DFT results

intermetallic Nb3Mo3AgAl (space group R3), neutral antisite silver on the molybdenum sublattice, simulation box of 32 atoms
functional: HSE12
mean density of states in a window of roughly ±0.4 eV centred on E_F: 0.606 states/eV per atom

ScRu2P2 (scandium ruthenium phosphide) (space group I4/mmm)
functional: rev-vdW-DF2
mean density of states in a window of roughly ±0.4 eV centred on E_F: 0.390 states/eV per atom

ordered Sn0.2Ge0.8 (space group I41/a), gallium on the tin site, sublattice concentration 1/6
functional: OFR2
mean density of states in a window of roughly ±0.4 eV centred on E_F: 0.149 states/eV per atom

Au3Cu (space group Pm-3m)
functional: BLYP
mean density of states in a window of roughly ±0.4 eV centred on E_F: 0.265 states/eV per atom

intermetallic BaZnCdGa2 (space group C2)
functional: r²SCAN
mean density of states in a window of roughly ±0.4 eV centred on E_F: 0.422 states/eV per atom

ordered GaAs0.4Sb0.6 (space group Cm), neutral antisite arsenic on the antimony sublattice (site 1 of 3), simulation box of 30 atoms
functional: LDA
mean density of states in a window of roughly ±0.4 eV centred on E_F: 0.046 states/eV per atom

intermetallic CoPt2 (space group I41/amd)
functional: PBEsol+SOC
mean density of states in a window of roughly ±0.4 eV centred on E_F: 1.234 states/eV per atom
highest spin magnetic moment among all atomic sites: 1.921 Bohr magnetons
maximum absolute site-resolved orbital moment m_orb: 0.081 Bohr magnetons

Sc3PtGa5 (space group P-62m), neutral Ga-on-Sc antisite, 27-atom cell
functional: HSE
mean density of states in a window of roughly ±0.4 eV centred on E_F: 0.209 states/eV per atom